Computed values

formula  space group  case  method  lattice constant a [Å]  lattice constant c [Å]  density [g/cm³]  mean distance to the nearest neighbour [Å]  shortest distance from In to its first shell of neighbours [Å]  longest distance from In to its first shell of neighbours [Å]
Sc2InN  R-3m  +2% uniaxial strain along [0001]  r2SCAN meta-GGA  3.264  22.68  5.208  2.478  3.180  3.264